Calculated properties

NaK3TiS4 in P-43m by PBEsol => effective mass of electrons 1.55 m_0
BiSbO3 in Pna21 by LDA => effective mass of electrons 0.56 m_0
CsLiSnBr4Cl2 in C2 by rev-vdW-DF2 => effective mass of electrons 0.83 m_0
CdAg2TiS4 in I-4 by r2SCAN => effective mass of electrons 0.79 m_0
GaAsS3Se in P1 by PBEsol => effective mass of electrons 0.63 m_0
Ba2ZrS2Te2 in I4/mmm by r2SCAN (remark: doubtful: the gap is so narrow that the bands may be inverted) => effective mass of electrons 0.30 m_0
Ga4SiGeSe2 in I-4 by PBEsol => effective mass of electrons 0.05 m_0
ScSbO4 in I4_1/a by r2SCAN => effective mass of electrons 0.46 m_0
Al7P5As2 in R3m by SCAN+rVV10 => effective mass of electrons 0.32 m_0
SrGe2Br3Cl3 in Cm by LDA (remark: doubtful) => effective mass of electrons 0.72 m_0
Sr2SnI6 in C2/m by SCAN+rVV10 => effective mass of electrons 0.67 m_0
Ba2Mg2Te3Se in Pm by PBEsol (remark: doubtful) => effective mass of electrons 0.52 m_0
As2Te5 in Fdd2 by SCAN+rVV10 => effective mass of electrons 0.33 m_0
Ba3Mg3SbAs2H3 in R3 by N12 (remark: doubtful) => effective mass of electrons 0.27 m_0
Al2Ga2N3P in Cm by SCAN+rVV10 => effective mass of electrons 0.22 m_0
Cu2CdSiSeTe3 in Cm by BEEF-vdW (remark: doubtful: the gap is so narrow that the bands may be inverted) => effective mass of electrons 0.05 m_0